| formula | symmetry | method | result |
|---|---|---|---|
| Al14As3P11 | #143 | r²SCAN+rVV10 | ΔHf -0.7 eV atom⁻¹ |
| Ca2Ta2O7 | P21 | HSE06 hybrid DFT | calculated smallest direct gap 4.94 eV |